Calculated properties

According to DFT-LDA, TiAgAu3 in Cm has a B_0 of 182 GPa.